{"compound": "monoclinic SiSe2", "space_group": "No. 14", "system": "substitutional Cl impurity at the Se site (site 3 of 4), 1 in 32", "method": "rVV10", "substitution energy [eV]": 0.27}
{"compound": "Re3MoO12", "space_group": "Pmmm", "system": "Ta substituting for Re (site 1 of 2), 1 in 6", "method": "SCAN", "remark": "doubtful: it includes the strain energy of another functional's geometry", "substitution energy [eV]": -4.50}